Computed values

Q: What does DFT-HSE06 give for the (10-11) face of rhombohedral ZrTa2Ir2Ga2 [R-3m] (film 11.1 angstroms in thickness)?
A: The work function Φ is 4.52 eV.